{"compound": "full-Heusler AlCo2Mn", "system": "(110) face, 8.0 Å film", "method": "r2SCAN meta-GGA", "magnetization M [μ_B/atom]": 1.35}
{"compound": "Ni4Pd3Co2", "space_group": "C2/m", "system": "(001) face, 11.0 Å film", "method": "r²SCAN+rVV10", "magnetization M [μ_B/atom]": 0.92}